1. TiCl4 adsorbed on the clean Ru(0001) surface, molecularly adsorbed at 0.99 per nm²: r2SCAN+rVV10 shortest bond from adsorbate Cl to surface Ru 2.50 Å, shortest bond from adsorbate Ti to surface Ru 2.19 Å, largest change in Ti-Cl bond length on adsorption 0.299 Å